| crystal | symmetry | theory | result | experimental value |
|---|---|---|---|---|
| orthorhombic Ge2Te3 | F222, no. 22 | r2SCAN+rVV10 | calculated density 5.18 g/cm3; energy above the lowest-energy combination of other phases 26 meV per atom; E_coh 3.16 eV atom⁻¹ | - |
| tetragonal Cd2Y | P4/nmm, no. 129 | r2SCAN | calculated density 7.31 g/cm3; E_coh 2.43 eV atom⁻¹; total density of states (TDOS) at EF 0.33 per eV per atom | - |
| LaPd2Ga3 | P6/mmm | r2SCAN | calculated density 8.42 g/cm3; total density of states (TDOS) at EF 0.39 per eV per atom | - |
| CuAl2-type NiTa2 | I4/mcm, no. 140 | PBE | calculated density 14.79 g/cm3; energy above the lowest-energy combination of other phases -47 meV per atom; E_coh 7.26 eV atom⁻¹; total density of states (TDOS) at EF 1.00 per eV per atom | - |
| monoclinic BiNa5O5 | C2/m, no. 12 | r2SCAN | calculated density 4.44 g/cm3; energy above the lowest-energy combination of other phases -23 meV per atom; E_coh 3.50 eV atom⁻¹ | - |
| SbF3 | P213 | r2SCAN+D4 | calculated density 4.16 g/cm3; energy above the lowest-energy combination of other phases 60 meV per atom | SbF3 (Ama2): density = 4.38 g/cm³ (288 to 298 K) |
| orthorhombic GeIrTi | Pnma, no. 62 | r2SCAN | calculated density 11.37 g/cm3; energy above the lowest-energy combination of other phases -74 meV per atom; E_coh 6.01 eV atom⁻¹; total density of states (TDOS) at EF 0.77 per eV per atom | - |
| tetragonal LaN5SiTh2 | I4/mcm, no. 140 | r2SCAN | calculated density 9.05 g/cm3; energy above the lowest-energy combination of other phases -31 meV per atom; E_coh 6.67 eV atom⁻¹ | - |
| MnNb4N5 | Cmcm | r2SCAN | calculated density 7.80 g/cm3; energy above the lowest-energy combination of other phases 17 meV per atom; E_coh 6.47 eV atom⁻¹; total density of states (TDOS) at EF 0.13 per eV per atom | - |
| trigonal GaMo2O8Rb | P-3, no. 147 | r2SCAN | calculated density 3.95 g/cm3; energy above the lowest-energy combination of other phases -11 meV per atom; E_coh 5.30 eV atom⁻¹ | - |
| RbClO3 | I-43m | PBE | calculated density 2.73 g/cm3; energy above the lowest-energy combination of other phases 55 meV per atom; E_coh 3.05 eV atom⁻¹ | RbClO3 (R3m): density = 3.19 g/cm³ (given as specific gravity) |
| rhombohedral AlSiTe | R-3m, no. 166 | r2SCAN+rVV10 | calculated density 3.73 g/cm3; energy above the lowest-energy combination of other phases 1 meV per atom; E_coh 3.98 eV atom⁻¹ | - |
| rhombohedral I3V | R-3, no. 148 | r2SCAN+rVV10 | calculated density 5.13 g/cm3; energy above the lowest-energy combination of other phases -17 meV per atom; E_coh 3.03 eV atom⁻¹ | density = 5.21 g/cm³ (rhombohedral) |
| trigonal Ca5I2Se4 | P-3m1, no. 164 | r2SCAN+rVV10 | calculated density 3.95 g/cm3; energy above the lowest-energy combination of other phases 43 meV per atom; E_coh 4.41 eV atom⁻¹ | - |
| A15 Cr3Os | - | PBE | calculated density 11.49 g/cm3; energy above the lowest-energy combination of other phases 32 meV per atom; E_coh 5.16 eV atom⁻¹; total density of states (TDOS) at EF 1.48 per eV per atom | - |
| rhombohedral Cr2H9Rb3 | R3m, no. 160 | r2SCAN | calculated density 2.73 g/cm3; energy above the lowest-energy combination of other phases -27 meV per atom; E_coh 2.39 eV atom⁻¹ | - |